First-principles data

When HgPd2Ca2 in Immm, No. 71 is calculated with r²SCAN, the volume is 23 Å³/atom. We ran r²SCAN on BiSnPd5 in P4/mmm, No. 123 and found that its volume is 18 Å³/atom. We ran r2SCAN+rVV10 on BaSb in P-62m, No. 189 and found that its volume is 43 Å³/atom. We ran r²SCAN on FeRhIr2 in I-4m2 and found that its volume is 14 Å³/atom. When RhRuY4 in I41/amd, No. 141 is calculated with r²SCAN, the volume is 26 Å³/atom. When Mg2Al3Ge in R-3m is calculated with r²SCAN, the volume is 18 Å³/atom. When In2Pt4YLa in P-6m2, No. 187 is calculated with r²SCAN, the volume is 21 Å³/atom. We ran r2SCAN+rVV10 on C14H20N6O8S2Zn in P-1, No. 2 and found that its volume is 10 Å³/atom. We ran r²SCAN on Zn3PdZr12 in P4/mmm, No. 123 and found that its volume is 20 Å³/atom. We ran r2SCAN+U on V4O7F5 in P1 and found that its volume is 12 Å³/atom. We ran r²SCAN on Hf4AlN3 in P63/mmc, No. 194 and found that its volume is 14 Å³/atom. When RbAgPuTe2S in P21/m is calculated with r2SCAN+rVV10, the volume is 31 Å³/atom.